First-principles data

TaMoCN (#25)
functional: r²SCAN
remark: doubtful
resistivity times mean free path, ρλ (mean over directions): 57.28 10⁻¹⁶ Ω m²

BaCaCu (I4mm)
functional: GGA-PBEsol
resistivity times mean free path, ρλ (mean over directions): 16.42 10⁻¹⁶ Ω m²
resistivity times mean free path, ρλ (in the basal plane): 15.51 10⁻¹⁶ Ω m²
resistivity times mean free path, ρλ (along c): 18.58 10⁻¹⁶ Ω m²
Poisson's ratio (Hill average): 0.258
longitudinal speed of sound in a polycrystal: 3.009 km/s
transverse speed of sound in a polycrystal: 1.718 km/s